Simulation summary

Formula & Symmetry & System & Functional & Remark & Result \\
\hline
Pb2Ti3O8 & C2/m & +1.5% biaxial strain in the (010) plane & DFT (PBEsol) & without LO-TO splitting & highest zone-center phonon 657 cm⁻¹ \\
MgWF6 & Fm-3m & - & DFT (r2SCAN) & - & lowest optical phonon at the zone centre (negative if imaginary) -29.11 cm⁻¹ \\
hexagonal Ag$_5$Sr & P6/mmm, #191 & biaxially strained by -3% in the (11$\bar{2}$0) plane & hybrid DFT (HSE06) & - & density of states within about 0.2 eV of the Fermi level 0.320 states/eV per atom; energy relative to the unstrained cell 12.78 meV/atom; mean in-plane stress, positive in tension -3.012 GPa \\
tetragonal C$_7$GeSi$_6$ & I$\bar{4}$m2, #119 & - & PET-OMAD-S (machine-learned potential) & - & volume 10.6 Å³ per atom \\
SrZn2AlSi & Imm2 & - & HSEsol & - & theoretical band gap 0.00 eV \\
trigonal N$_4$RuVZr$_2$ & P3m1, #156 & - & DFT (PBEsol) & - & lowest optical phonon at the zone centre (negative if imaginary) -215.3 cm⁻¹ \\
tetragonal AgSnZr$_2$ & I4/mmm, #139 & - & DFT-LDA & - & formation energy -0.41 eV per atom \\
Mn2FeSi & F-43m & - & DFT (PBEsol) & not the ground state; doubtful & magnetic moment 0.51 μB per atom \\
trigonal MoVZr & P3m1, #156 & - & optPBE-vdW & - & resistivity times mean free path, ρλ (in the basal plane) 9.129 10⁻¹⁶ Ω m²; resistivity times mean free path, ρλ (along c) 6.320 10⁻¹⁶ Ω m² \\
HgPb2ICl3 & Cm & - & DFT (r2SCAN) & - & mean electronic relative permittivity 4.263; long-wavelength refractive index (mean over directions) 2.065 \\
hexagonal Cu$_2$Hf & P6/mmm, #191 & - & DFT (PBEsol) & - & density of states within about 0.2 eV of the Fermi level 0.478 states/eV per atom; mean Fermi velocity 4.549 10⁵ m/s; Drude plasma energy (mean over directions) 4.555 eV; Drude plasma energy (in the basal plane) 4.318 eV; Drude plasma energy (along c) 4.995 eV; resistivity times mean free path, ρλ (mean over directions) 13.23 10⁻¹⁶ Ω m² \\
trigonal Br$_6$InRbSn & P312, #149 & - & DFT-LDA & doubtful & hole mass (harmonic mean over directions) 5.586 m_e \\